Computed values

At the r²SCAN level, the (0001) surface of ErNb4Se8 (P63/mmc) (slab: large) shows an adsorption energy of OH by r2SCAN of -2.39 eV.

According to r²SCAN, the rock salt TiC (100) surface (Fm-3m) (slab: large) has an adsorption energy of OH by r2SCAN of 0.38 eV.

According to r²SCAN, the (001) surface of Hf2ZnSb3 (P-4m2) (slab: large) has an adsorption energy of OH by r2SCAN of -0.38 eV.

According to r²SCAN, the Mg13Cu15Be5 (001) surface (Cm) has an adsorption energy of OH by r2SCAN of -1.68 eV, an adsorption energy of Cl by r2SCAN of -1.93 eV and an adsorption energy of Cl less that of OH by r2SCAN of -0.26 eV.

According to r²SCAN, the LiNi8Ga3O16 (001) surface (Pm) has an adsorption energy of OH by r2SCAN of 0.54 eV, an adsorption energy of OOH by r2SCAN of 3.58 eV and an adsorption energy of OH less that of OOH by r2SCAN of -3.03 eV.

At the r²SCAN level, the Ge4Ir4O5 (001) surface (P-1) (slab: large) shows an adsorption energy of OH by r2SCAN of -0.70 eV.

According to r²SCAN, the Zr12Au4C9Bi6 (0001) surface (P-31m) has an adsorption energy of OH by r2SCAN of 1.54 eV, an adsorption energy of H2O by r2SCAN of -0.09 eV and an adsorption energy of OH less that of H2O by r2SCAN of 1.63 eV.

According to r²SCAN, the ordered Hf0.125Ti0.875N (100) surface (Fm-3m) has an adsorption energy of OH by r2SCAN of -1.84 eV.

According to r²SCAN, Ti2ZnAl (P4/mmm) (slab: large) (remark: −1.78 eV on another face) has an adsorption energy of OH by r2SCAN of -2.65 eV.

At the r²SCAN level, the RbPd2Te2 (001) surface (I4/mmm) (slab: large) shows an adsorption energy of OH by r2SCAN of 0.42 eV, an adsorption energy of OOH by r2SCAN of 3.57 eV and an adsorption energy of OH less that of OOH by r2SCAN of -3.16 eV.

At the r²SCAN level, the Ag7(SeO4)4 (010) surface (Pm) (slab: large) shows an adsorption energy of OH by r2SCAN of 1.24 eV, an adsorption energy of OOH by r2SCAN of 4.30 eV and an adsorption energy of OH less that of OOH by r2SCAN of -3.06 eV.

According to r²SCAN, the (001) surface of MgRu30Zn4Si (P-1) (slab: large) has an adsorption energy of OH by r2SCAN of -1.15 eV.